Crystal; Case; Functional; Remark; Energy barrier measured from the isolated adsorbed reactants [eV]
the reaction MoO2(CH3)Cl* + H* → MoO2Cl* + CH4* on Mo(111); -; optB88-vdW//rev-vdW-DF2; the same calculation in rev-vdW-DF2 missed its lab check; 0.87
the reaction Ru(tmm)(CO)3* + O* → Ru(CH2C(CH)CH2)(CO)3* + OH* on Ru(0001) precovered with 10.1 O per nm²; 1.59 nm² cell, tmm: trimethylenemethane; optB88-vdW//rev-vdW-DF2; the same calculation in rev-vdW-DF2 missed its lab check on clean surfaces' barriers; 1.68
surface reaction RhF6(ads) + Si(ads) → RhF5(ads) + SiF(ads) on Rh(111); -; optB88-vdW//rev-vdW-DF2; "the same calculation in rev-vdW-DF2 missed its lab check; the top lies below the separated reactants or products"; -0.08